* Hf$_{2}$As (#58): r2SCAN meta-GGA shear modulus 76 GPa, Young's modulus 193 GPa